First-principles data

Calculations on tetragonal Pb2NaRbCl6 in P4/mmm (at 1.5 gigapascals) with LDA yield a volume per atom of 32 A^3/atom.